{"formula": "β-Si3N4(0001) surface with 6.0 F and 6.0 NH per nm²", "case": "C atom (bonded to 2 H, C and Al; one of 3 alike) of intact adsorbed AlEt3, coverage 0.67 × 10¹⁴ cm⁻²", "xc": "r²SCAN+rVV10", "remark": "at best metastable, as a reacted form is lower", "bond length d(C-H) [angstrom]": 1.10, "bond distance R(C–C) [angstrom]": 1.54, "bond length d(C-Al) [angstrom]": 1.97, "height z (z = 0 at the top heavy atom of the adsorbate-free surface) [angstrom]": 2.5}